DFT results

When NaLi3H4 (space group Pm-3m) is calculated with LDA, the Hill shear modulus is 36.70 GPa, the Young's modulus (Voigt–Reuss–Hill average) is 82.00 GPa, the highest Γ-point phonon frequency of the simulation cell is 1184 cm^-1, the ΔE_mix vs. Fm-3m LiH and Fm-3m NaH is 58.66 meV/atom, the VRH Poisson's ratio is 0.117 and the longitudinal wave speed cL in a polycrystal is 8.810 km s⁻¹.
We ran PBEsol on Pt4Ag6LiAu (space group No. 139) and found that its Hill shear modulus is 45.56 GPa, its Young's modulus (Voigt–Reuss–Hill average) is 124.4 GPa, its stiffness matrix element C11 is 191.3 GPa, its stiffness matrix element C12 is 147.1 GPa, its stiffness matrix element C13 is 131.0 GPa and its stiffness matrix element C33 is 185.0 GPa.
We ran rigid-ion Morse (force field) on Sc2MgO4 (space group R3m) and found that its Hill shear modulus is 52.10 GPa, its Young's modulus (Voigt–Reuss–Hill average) is 141.2 GPa, its stiffness matrix element C11 is 264.6 GPa, its stiffness matrix element C12 is 197.6 GPa, its stiffness matrix element C13 is 86.13 GPa and its stiffness matrix element C33 is 226.1 GPa.
We ran PET-OMat-S (machine-learned potential) on BaFeSO (space group No. 11) and found that its Hill shear modulus is 29.99 GPa, its Young's modulus (Voigt–Reuss–Hill average) is 74.31 GPa, its highest Γ-point phonon frequency of the simulation cell is 600.5 cm^-1, its VRH Poisson's ratio is 0.239, its longitudinal wave speed cL in a polycrystal is 4.280 km s⁻¹ and its S-wave velocity of the polycrystalline material is 2.507 km s⁻¹.
When ZnHfN2 (space group I-42d) is calculated with PBEsol, the Hill shear modulus is 48.63 GPa, the Young's modulus (Voigt–Reuss–Hill average) is 132.0 GPa, the stiffness matrix element C11 is 183.0 GPa, the stiffness matrix element C12 is 131.1 GPa and the stiffness matrix element C13 is 136.5 GPa.
We ran PBEsol on Hg4TeSe3 (space group No. 215) and found that its Hill shear modulus is 13.79 GPa, its Young's modulus (Voigt–Reuss–Hill average) is 37.79 GPa, its highest Γ-point phonon frequency of the simulation cell is 161.8 cm^-1, its ΔE_mix vs. F-43m HgTe and F-43m HgSe is 8.362 meV/atom, its VRH Poisson's ratio is 0.370 and its longitudinal wave speed cL in a polycrystal is 2.892 km s⁻¹.
We ran MACE-MPA-0+D3(BJ) (machine-learned potential) on Bi3SbO2Te4 (space group No. 8) and found that its Hill shear modulus is 16.85 GPa, its Young's modulus (Voigt–Reuss–Hill average) is 44.25 GPa, its VRH Poisson's ratio is 0.313, its longitudinal wave speed cL in a polycrystal is 2.849 km s⁻¹, its S-wave velocity of the polycrystalline material is 1.487 km s⁻¹ and its elastic Debye temperature θD is 162.9 K.
When Sr4CdHgP2As2 (space group Pm) is calculated with MACE-MPA-0 (machine-learned potential), the Hill shear modulus is 16.60 GPa, the Young's modulus (Voigt–Reuss–Hill average) is 42.83 GPa, the VRH Poisson's ratio is 0.290, the longitudinal wave speed cL in a polycrystal is 3.442 km s⁻¹, the S-wave velocity of the polycrystalline material is 1.873 km s⁻¹ and the elastic Debye temperature θD is 198.6 K.
We ran PBEsol on VPtGa (space group No. 216) and found that its Hill shear modulus is 59.06 GPa, its Young's modulus (Voigt–Reuss–Hill average) is 159.3 GPa, its stiffness matrix element C11 is 227.9 GPa, its stiffness matrix element C12 is 148.9 GPa and its stiffness matrix element C44 is 77.32 GPa.
We ran PET-OMat-S (machine-learned potential) on MoRh3Al2 (space group No. 123) and found that its Hill shear modulus is 120.8 GPa, its Young's modulus (Voigt–Reuss–Hill average) is 304.9 GPa, its stiffness matrix element C11 is 386.2 GPa, its stiffness matrix element C12 is 99.51 GPa, its stiffness matrix element C13 is 160.9 GPa and its stiffness matrix element C33 is 312.0 GPa.
When Ba2CrSbO6 (space group No. 225) is calculated with PET-OMat-S (machine-learned potential), the Hill shear modulus is 94.06 GPa, the Young's modulus (Voigt–Reuss–Hill average) is 230.2 GPa, the VRH Poisson's ratio is 0.224, the longitudinal wave speed cL in a polycrystal is 6.329 km s⁻¹, the S-wave velocity of the polycrystalline material is 3.776 km s⁻¹ and the elastic Debye temperature θD is 520.0 K.
We ran EAM (force field) on ZrPd3 (space group No. 139) and found that its Hill shear modulus is 24.08 GPa, its Young's modulus (Voigt–Reuss–Hill average) is 68.80 GPa, its stiffness matrix element C11 is 167.2 GPa, its stiffness matrix element C12 is 155.6 GPa, its stiffness matrix element C13 is 155.1 GPa and its stiffness matrix element C33 is 177.6 GPa.
We ran PET-OMAD-S (machine-learned potential) on Hf2V3NbN6 (space group No. 187) and found that its Hill shear modulus is 141.5 GPa, its Young's modulus (Voigt–Reuss–Hill average) is 364.2 GPa, its stiffness matrix element C11 is 495.7 GPa, its stiffness matrix element C12 is 171.2 GPa, its stiffness matrix element C13 is 171.1 GPa and its stiffness matrix element C33 is 547.8 GPa.
When Ca4Cu (space group No. 221) is calculated with MACE-MPA-0 (machine-learned potential), the Hill shear modulus is 11.57 GPa, the Young's modulus (Voigt–Reuss–Hill average) is 29.43 GPa, the stiffness matrix element C11 is 40.98 GPa, the stiffness matrix element C12 is 11.70 GPa, the stiffness matrix element C44 is 9.88 GPa and the VRH Poisson's ratio is 0.272.
We ran PET-MAD-S 1.6+D3(BJ) (machine-learned potential) on AgCd2AlTe4 (space group No. 121) and found that its Hill shear modulus is 13.63 GPa, its Young's modulus (Voigt–Reuss–Hill average) is 37.07 GPa, its stiffness matrix element C11 is 54.83 GPa, its stiffness matrix element C12 is 38.98 GPa, its stiffness matrix element C13 is 38.67 GPa and its stiffness matrix element C33 is 53.39 GPa.
When Y2VAsO8 (space group I-4m2) is calculated with SevenNet-l3i5 (machine-learned potential), the Hill shear modulus is 47.94 GPa, the Young's modulus (Voigt–Reuss–Hill average) is 127.3 GPa, the stiffness matrix element C11 is 213.5 GPa, the stiffness matrix element C12 is 44.61 GPa, the stiffness matrix element C13 is 84.19 GPa and the stiffness matrix element C33 is 280.2 GPa.